First-principles data

Compound & Space group & Method & Result & measured \\
\hline
rhombohedral Ag$_2$TaNbO$_6$ & R3, rhombohedral & HSE & calculated minimum direct band gap 3.49 eV; calculated band-gap energy (incl. SOC) 3.35 eV & - \\
Ba2PtIrN2 & Pmmm & phonons alone in r2SCAN, at 300 K & electron MFP at 300 K from r²SCAN 33.7 nm & - \\
trigonal Ba$_3$H$_4$S$_5$ & P-3m1, trigonal & r²SCAN & CBM effective mass 0.90 m0 & - \\
tetragonal Ba$_2$Sb & I4/mmm, tetragonal & r2SCAN+rVV10 & volume 42.6 Å³/atom & - \\
orthorhombic SrCd$_3$ & Cmcm, orthorhombic & r²SCAN & enthalpy of formation -0.32 eV atom⁻¹ & - \\
rhombohedral Ta$_2$N$_3$ & R-3c, rhombohedral & r²SCAN & mass density 11.67 g/cm^3; E$_{coh}$ 7.24 eV atom⁻¹; N(E$_F$) 0.389 per eV per atom & - \\
tetragonal La$_2$ON & P4/mmm, tetragonal & r2SCAN+rVV10 & mass density 7.25 g/cm^3; E$_{coh}$ 6.44 eV atom⁻¹; N(E$_F$) 0.289 per eV per atom & - \\
monoclinic MgPd(SO$_4$)$_2$ & P2$_1$/c, monoclinic & r²SCAN & magnetic moment per atom 0.00 μB per atom & - \\
triclinic HgZnAsO$_4$ & P-1, triclinic & r2SCAN+rVV10 & volume 15.1 Å³/atom & - \\
cubic LaPd$_3$B & Pm-3m, cubic & r²SCAN & enthalpy of formation -0.56 eV atom⁻¹ & - \\
monoclinic mercurous tungstate & P2/c, monoclinic & r²SCAN & enthalpy of formation -1.43 eV atom⁻¹ & Hg2WO4 (phase not stated): formation enthalpy = -958 kJ/mol, or -1.42 eV/atom (298 K) \\
ScMg2NbC & P3m1 & GGA-PBEsol & electrical resistivity at 300 K 22.8 micro-ohm cm & - \\